compound & theory & valence offset (film less substrate) [eV] & conduction offset (film less substrate) [eV] & expt. \\
\hline
P2$_{1}$3 FeSi(100)/P4$_{2}$/mnm GeO$_{2}$(100) interface & r²SCAN+rVV10 with HSE06 band edges & 2.86 & 0.565 & - \\
I4/mmm Ca2ZnN2(001) on P42/mmc PtS(101) & r²SCAN+rVV10 with HSE06 band edges & 0.724 & 0.756 & - \\
I4$_{1}$/amd YVO$_{4}$(110)/R$\bar{3}$ Y$_{6}$WO$_{12}$(01$\bar{1}$2) interface & r²SCAN+rVV10 with HSE06 band edges & -0.899 & -0.862 & - \\
P$\bar{4}$m2 CdZnTe$_{2}$(100) [zincblende (110)]/F$\bar{4}$3m AlAs(110) interface & r²SCAN+rVV10 with HSE06 band edges & 0.370 & -0.0803 & - \\
Fdd2 Ba$_{3}$P$_{4}$(110)/F$\bar{4}$3m GaSb(100) interface & r²SCAN+rVV10 with HSE06 band edges & -1.17 & -0.710 & - \\
Pm$\bar{3}$m KMgH$_{3}$(110)/Pm$\bar{3}$m BaSnO$_{3}$(110) interface, fit 2 & r²SCAN+rVV10 with HSE06 band edges & 1.11 & 2.14 & - \\
R3m BaTiO$_{3}$(11$\bar{2}$0)/Pm$\bar{3}$m SrTiO$_{3}$(100) interface, fit 2 & r²SCAN+rVV10 with HSE06 band edges & -0.454 & -0.123 & the interface of SrTiO3 with BaTiO3: valence band offset 0 eV (in size) \\
Fm$\bar{3}$m BaO(100)/Pnma Sb$_{2}$S$_{3}$(100) interface & r²SCAN+rVV10 with HSE06 band edges & 1.01 & 2.45 & - \\
P63/mmc InSe(0001) on Imm2 SrSi6N8(010) & r²SCAN+rVV10 with HSE06 band edges & 1.04 & -2.28 & - \\
I-42m Ag2ZnSnS4(001) on F-43m GaP(100) & r²SCAN+rVV10 with HSE06 band edges & -1.15 & -2.04 & - \\
Pnma CaSnO$_{3}$(010)/P$\bar{4}$m2 AlGaAs$_{2}$(001) [zincblende (100)] interface, fit 3 & r²SCAN+rVV10 with HSE06 band edges & -2.53 & -0.0736 & - \\
Fm$\bar{3}$m Rb$_{2}$Te(111)/P$\bar{3}$m1 HfS$_{2}$(0001) interface & r²SCAN+rVV10 with HSE06 band edges & 1.30 & 1.98 & - \\
Cmcm InVO$_{4}$(112)/Cmcm TlI(010) interface & r²SCAN+rVV10 with HSE06 band edges & -2.42 & -0.0186 & - \\
Fd-3m C(100) on I4/mcm Ba3SiO5(001) & r²SCAN+rVV10 with HSE06 band edges & 0.489 & 0.854 & - \\
C2/c BiO2(001) on C2/c BiVO4(110), fit 2 & r²SCAN+rVV10 with HSE06 band edges & -0.481 & -1.31 & - \\
Pnma GeS(001) on Pm-3m SrZrO3(110) & r²SCAN+rVV10 with HSE06 band edges & 2.76 & -0.398 & - \\